Calculations on MgPdIn (F-43m) with r2SCAN meta-GGA yield a bandwidth of hyperbolic dispersion of 0.00 eV, a chroma √(a*² + b*²) of 14, a L* of 95, a color coordinate a* of -4, a yellowness (b*) of 13 and a minimum plasma energy over polarizations of 7.68 eV.

Calculations on rhodium ditelluride (RhTe2) (C2/m) with r2SCAN meta-GGA yield a volumetric mass density of 8.22 g/cm3, a decomposition energy ΔEd (compound minus competing phases) of -44 meV atom⁻¹, a cohesive energy (E_coh) of 3.80 eV atom⁻¹ and an electronic density of states at the Fermi level N(EF) of 0.20 per eV per atom. When RhTe2 (pyrite, Pa-3) is measured, the density is 8.89 g/cm³ (polycrystal, X-ray density from lattice parameter).

With r2SCAN meta-GGA, we obtain for bismuth sulfoiodide (BiSI) (Pmmn) a volumetric mass density of 5.39 g/cm3, a decomposition energy ΔEd (compound minus competing phases) of 22 meV atom⁻¹ and a cohesive energy (E_coh) of 2.63 eV atom⁻¹. Experimentally, BiSI (paraelectric phase I, Pnma) has a density of 6.6 g/cm³.

Calculations on Zr2Pt2InSb (P-4m2) with r2SCAN meta-GGA yield an electron effective mass in the lightest direction of 0.84 mₑ, an electron effective mass in the heaviest direction of 1.96 mₑ, a conduction-band density of states effective mass of 1.13 mₑ, a vertical energy gap from the conduction band edge to the next band up of 0.59 eV, a smallest splitting between the lowest and next conduction bands near the conduction band minimum of 0.59 eV and a lowest hole effective mass in any crystal direction of 0.17 mₑ.

With r2SCAN+rVV10, we obtain for CaPb2P2 (P63/mmc) (remark: without LO-TO splitting) an ω_max(Γ) of 315 cm-1.

With r2SCAN meta-GGA, we obtain for LaPdSiH (P4/nmm) a ΔEf of -0.9 eV atom⁻¹.

With HSE06 hybrid DFT, we obtain for LiPbInSe3 (Cmcm) a calculated Eg of 1.7 eV.

With r2SCAN, of the electrons alone, we obtain for LiBiS2 (I41/amd) a birefringence of 1.406 and a refraction index of 3.950.

With r2SCAN meta-GGA, we obtain for Ti2PoO6 (P-31m) (remark: without LO-TO splitting) an ω_max(Γ) of 699 cm-1.

With DFT (PBE), we obtain for PtGaSi (Pnma) (wavelength: 633, thickness: 10) a chroma √(a*² + b*²) of 4, a planar-surface αs of 35 %, a luminous transmittance in daylight (10 nm film) of 34 %, a bandwidth of hyperbolic dispersion of 0.00 eV and a reflectance difference between polarizations at 633 nm of 4 points.

Calculations on Ca5As6P2 (C2/m) with r2SCAN meta-GGA yield a magnetic moment per atom of 0.0 μB per atom.

Calculations on Hf2ReIr (P4/mmm) with r2SCAN meta-GGA yield a volumetric mass density of 17.62 g/cm3, a decomposition energy ΔEd (compound minus competing phases) of 13 meV atom⁻¹, a cohesive energy (E_coh) of 7.64 eV atom⁻¹ and an electronic density of states at the Fermi level N(EF) of 0.31 per eV per atom.

Calculations on CaZrO2 (R-3m) with r2SCAN, from the Fermi surface yield an average plasma frequency of 4.29 eV.

Calculations on cesium bismuth molybdate (CsBiMo2O8) (Pccm) with r2SCAN meta-GGA yield a conduction-band density of states effective mass of 4.83 mₑ, an electron effective mass in the lightest direction of 0.48 mₑ, a vertical energy gap from the conduction band edge to the next band up of 0.33 eV, a hole density-of-states effective mass of 1.92 mₑ, a lowest hole effective mass in any crystal direction of 0.49 mₑ and a vertical energy spacing from the valence band edge to the next band below of 0.60 eV.

Calculations on CsTaF6 (R-3) with r2SCAN+rVV10 (remark: without LO-TO splitting) yield an ω_max(Γ) of 686 cm-1.

Calculations on LiGdIrH6 (F-43m) (element: H) with PET-OMat, harmonic, on a structure that the potential relaxed and DFT didn't yield a MLIP-predicted per-axis RMS thermal displacement of H atoms at 298 K of 0.181 Å.